According to r2SCAN+U, tetragonal As2FeO8Sc (space group No. 119) has an electron density-of-states effective mass of 13 m_0, a 300 K effective density of conduction-band states NC of 1.2e+21 cm⁻³, an energy separation to the next conduction band of the same spin of 0.01 eV, a mh* of 2.8 m_0, a mdh* of 4.2 m_0 and a NV (300 K) of 2.2e+20 cm⁻³.
According to r2SCAN+rVV10, orthorhombic Ag2Rb2SnTe4 (space group No. 42) has an electron density-of-states effective mass of 0.39 m_0, a 300 K effective density of conduction-band states NC of 6.1e+18 cm⁻³, an energy difference between the first and second conduction bands of 1.87 eV, a mh* of 0.62 m_0, a mdh* of 0.91 m_0 and a NV (300 K) of 2.2e+19 cm⁻³.
According to r2SCAN+U+rVV10, CsTl2Mn3Cl9 (space group R-3m) has an electron density-of-states effective mass of 1.2 m_0, a 300 K effective density of conduction-band states NC of 3.4e+19 cm⁻³, an energy separation to the next conduction band of the same spin of 0.04 eV, a mh* of 6.8 m_0, a mdh* of 12 m_0 and a NV (300 K) of 1e+21 cm⁻³.
At the r2SCAN+U+rVV10 level, trigonal H4N2O3W (space group No. 154) shows an electron density-of-states effective mass of 11 m_0, a 300 K effective density of conduction-band states NC of 9.2e+20 cm⁻³, an energy difference between the first and second conduction bands of 0.14 eV, a mh* of 2.5 m_0, a mdh* of 2.2 m_0 and a NV (300 K) of 8.2e+19 cm⁻³.
At the r²SCAN level, orthorhombic CsCu3S5Sc2 (space group No. 63) shows an electron density-of-states effective mass of 3.4 m_0, a 300 K effective density of conduction-band states NC of 1.5e+20 cm⁻³, an energy difference between the first and second conduction bands of 0.00 eV, a mh* of 1.1 m_0, a mdh* of 1.4 m_0 and a NV (300 K) of 4e+19 cm⁻³.
According to r2SCAN+U, Mn3(PO4)2 (space group P21/c) has an electron density-of-states effective mass of 0.51 m_0, a 300 K effective density of conduction-band states NC of 9.1e+18 cm⁻³, an energy separation to the next conduction band of the same spin of 0.89 eV, a mh* of 2.8 m_0, a mdh* of 3.2 m_0 and a NV (300 K) of 1.4e+20 cm⁻³.
According to r²SCAN, monoclinic KSm(SO4)2·H2O (space group No. 14) has an electron density-of-states effective mass of 0.62 m_0, a 300 K effective density of conduction-band states NC of 1.2e+19 cm⁻³, an energy difference between the first and second conduction bands of 0.32 eV, a mh* of 16 m_0, a mdh* of 11 m_0 and a NV (300 K) of 8.6e+20 cm⁻³.
At the r²SCAN level, rhombohedral Al10MgO16 (space group No. 160) shows an electron density-of-states effective mass of 0.41 m_0, a 300 K effective density of conduction-band states NC of 6.5e+18 cm⁻³, an energy difference between the first and second conduction bands of 1.99 eV, a mh* of 5.5 m_0, a mdh* of 9.5 m_0 and a NV (300 K) of 7.3e+20 cm⁻³.
At the r²SCAN level, trigonal AcK3O9U2 (space group No. 164) shows an electron density-of-states effective mass of 24 m_0, a 300 K effective density of conduction-band states NC of 2.9e+21 cm⁻³, an energy difference between the first and second conduction bands of 0.00 eV, a mh* of 1.0 m_0, a mdh* of 2.5 m_0 and a NV (300 K) of 1e+20 cm⁻³.
According to r2SCAN+rVV10, orthorhombic CsLaTe3Zn (space group No. 63) has an electron density-of-states effective mass of 0.87 m_0, a 300 K effective density of conduction-band states NC of 2.1e+19 cm⁻³, an energy difference between the first and second conduction bands of 0.16 eV, a mh* of 0.67 m_0, a mdh* of 1.2 m_0 and a NV (300 K) of 3.3e+19 cm⁻³.
At the r2SCAN+rVV10 level, triclinic C18H12MnN2O4 (space group No. 2) shows an electron density-of-states effective mass of 6.8 m_0, a 300 K effective density of conduction-band states NC of 4.5e+20 cm⁻³, an energy separation to the next conduction band of the same spin of 0.00 eV, a mdh* of 14 m_0, a NV (300 K) of 1.3e+21 cm⁻³ and a VB1–VB2 splitting in the spin channel of the VBM of 0.00 eV.
According to r²SCAN, tetragonal H6K4Mg (space group No. 128) has an electron density-of-states effective mass of 0.52 m_0, a 300 K effective density of conduction-band states NC of 9.5e+18 cm⁻³, an energy difference between the first and second conduction bands of 1.69 eV, a mh* of 3.8 m_0, a mdh* of 6.5 m_0 and a NV (300 K) of 4.2e+20 cm⁻³.
According to r2SCAN+U, monoclinic AgCo2F8Ga (space group No. 12) has an electron density-of-states effective mass of 0.50 m_0, a 300 K effective density of conduction-band states NC of 8.8e+18 cm⁻³, an energy separation to the next conduction band of the same spin of 0.34 eV, a mh* of 4.2 m_0, a mdh* of 11 m_0 and a NV (300 K) of 9.1e+20 cm⁻³.
At the r2SCAN+rVV10 level, triclinic C18H28CuN6O10 (space group No. 2) shows an electron density-of-states effective mass of 9.6 m_0, a 300 K effective density of conduction-band states NC of 7.5e+20 cm⁻³, an energy separation to the next conduction band of the same spin of 0.10 eV, an exchange splitting between the conduction band minima of the two spin channels of 0.00 eV, a mdh* of 10 m_0 and a NV (300 K) of 8.4e+20 cm⁻³.
According to r2SCAN+U, monoclinic MoO6Sr2U (space group No. 14) has an electron density-of-states effective mass of 5.6 m_0, a 300 K effective density of conduction-band states NC of 3.3e+20 cm⁻³, an energy separation to the next conduction band of the same spin of 0.00 eV, an exchange splitting between the conduction band minima of the two spin channels of 0.14 eV, a mh* of 2.1 m_0 and a mdh* of 3.1 m_0.
At the r²SCAN level, monoclinic AgO8TeZr2 (space group No. 12) shows an electron density-of-states effective mass of 6.1 m_0, a 300 K effective density of conduction-band states NC of 3.8e+20 cm⁻³, an energy separation to the next conduction band of the same spin of 1.44 eV, a mh* of 1.5 m_0, a mdh* of 3.6 m_0 and a NV (300 K) of 1.7e+20 cm⁻³.